DFT results

HSE06 run on oxygen vacancy in TiN(111)/a-HfO2/TiN(111) stack with 5.2 extra O atoms per nm², distance to the outermost electrode plane 5.5 Å, interface 1, in am-HfO2, coordination 4 Hf, sheet density 8.6×10¹³ cm⁻² (remark: one site in one model; includes a wider rearrangement of the stack; includes a false magnetism of the electrode; far spins add noise; not checked against measurements) finished: ΔEf at the gate-electrode Fermi level, O2 molecules as reference = 5.09 eV, O scavenging energy, site to electrode interstitial (negative if favorable) = 6.09 eV, ΔE_scav for O from this site into a N vacancy already present in the electrode (< 0 favourable) = 0.69 eV, segregation energy of this site's O to the nearer interface (negative = segregation favored) = -0.45 eV
PBE0-D3(BJ)//ωB97X-D3(BJ) run on electron-impact fragmentation of HNCO gas into the cation HNC⁺ and the atomic anion O⁻, parent molecule: isocyanic acid (remark: not checked against measurements) finished: 0 K thermochemical limit for the reaction = 16.61 eV